DFT results

| Crystal | System | Method | Remark | Result |
|---|---|---|---|---|
| C2 adsorbed on Si-terminated NbSi2(10-12) | - | rev-vdW-DF2 | this method missed its lab check | formation energy (against CH4(g) and H2(g)) 3.25 eV |
| amorphous Ta2O5 with 4.7 OH per 100 Å² of surface | reaction C4H12NSi* + H2O → C4H13NOSi + H* at a full inhibitor layer of bis(dimethylamino)dimethylsilane (bound by SiMe2(NMe2)2 + H* → SiC4H12N* + C2H7N; 3.1 per nm²), 1.27 nm² cell | r2SCAN+rVV10 | this method missed its lab check on layers' densities and losses; a higher saddle may lie on the way; one patch of a glass that a learned potential made; the slab has a lower form | activation barrier (from the adsorbed state) 1.63 eV; transition-state energy (relative to the separated reactants) 0.87 eV |